{"formula": "TaNbPt₄Al₁₀", "sg": "Cmmm", "xc": "PBEsol", "formation energy [eV per atom]": -0.6}
{"formula": "InAlS₃", "sg": "Cmc2₁", "xc": "r²SCAN+rVV10", "formation energy [eV per atom]": -1.1}
{"formula": "TaMo5", "sg": "P-3m1", "xc": "r²SCAN+SOC", "remark": "doubtful: it includes the strain energy of another functional's geometry", "formation energy [eV per atom]": -0.1}
{"formula": "niobium tetratelluride", "sg": "P4/mcc", "xc": "r²SCAN", "formation energy [eV per atom]": -0.4}
{"formula": "Ca₂PdCuAl₄", "sg": "Amm2", "xc": "HSE06", "remark": "doubtful: it includes the strain energy of another functional's geometry", "formation energy [eV per atom]": -0.5}
{"formula": "Nb₂CN", "sg": "Cmc2₁", "xc": "HSE06", "remark": "doubtful: it includes the strain energy of another functional's geometry", "formation energy [eV per atom]": -0.8}
{"formula": "Cs2AgGaCl6", "sg": "Fm-3m", "xc": "HSE06", "formation energy [eV per atom]": -1.5}
{"formula": "Sc4IrBi2", "sg": "I4/mcm", "xc": "r²SCAN", "formation energy [eV per atom]": -0.9}
{"formula": "Ru₄TaNb₃C₆", "sg": "P1", "xc": "PET-OMat-S (machine-learned potential)", "formation energy [eV per atom]": -0.1}
{"formula": "La4B2O3N2", "sg": "Cm", "xc": "PBEsol+D3(BJ)", "remark": "doubtful: it includes the strain energy of another functional's geometry", "formation energy [eV per atom]": -2.2}
{"formula": "Hf₂NbGe₂", "sg": "P4/mbm", "xc": "PBEsol", "formation energy [eV per atom]": -0.7}
{"formula": "Sn₃Ge₄C", "sg": "R3m", "xc": "MACE-MPA-0 (machine-learned potential)", "formation energy [eV per atom]": 0.3}
{"formula": "CsKIn₂F₆", "sg": "R3", "xc": "r²SCAN+D3(BJ)", "remark": "doubtful: it includes the strain energy of another functional's geometry", "formation energy [eV per atom]": -2.7}
{"formula": "KSeO₄", "sg": "P-1", "xc": "MACE-MPA-0 (machine-learned potential)", "formation energy [eV per atom]": -1.1}
{"formula": "Pd₅AgZn₄", "sg": "P4/mmm", "xc": "HSE06", "remark": "doubtful: it includes the strain energy of another functional's geometry", "formation energy [eV per atom]": -0.6}
{"formula": "Cu₄Cd₂HfSnS₈", "sg": "Amm2", "xc": "vdW-DF", "remark": "doubtful: it includes the strain energy of another functional's geometry", "formation energy [eV per atom]": -0.7}
{"formula": "Cu₇Al₃", "sg": "C2/m", "xc": "r²SCAN", "formation energy [eV per atom]": -0.2}
{"formula": "TaMnNi₆", "sg": "P4/mmm", "xc": "MACE-MPA-0 (machine-learned potential)", "formation energy [eV per atom]": -0.3}
{"formula": "Y5Ru4Ni", "sg": "P4/mmm", "xc": "MACE-MPA-0 (machine-learned potential)", "formation energy [eV per atom]": -0.3}
{"formula": "WMoS2Se2", "sg": "P2/m", "case": "sheet, 1 layer", "xc": "r²SCAN+D3(BJ)", "formation energy [eV per atom]": -0.8}
{"formula": "Ti₂V₃C₄", "sg": "C2/m", "xc": "r²SCAN", "formation energy [eV per atom]": -0.8}
{"formula": "CaLaCo₄Ge₄", "sg": "P4/mmm", "xc": "HSE06", "remark": "doubtful: it includes the strain energy of another functional's geometry", "formation energy [eV per atom]": -0.3}
{"formula": "CsTlTeSe₂", "sg": "C2/m", "xc": "MS1", "remark": "doubtful: it includes the strain energy of another functional's geometry", "formation energy [eV per atom]": -0.6}
{"formula": "Ba2CaAl2P4", "sg": "C2/m", "xc": "r²SCAN", "formation energy [eV per atom]": -1.2}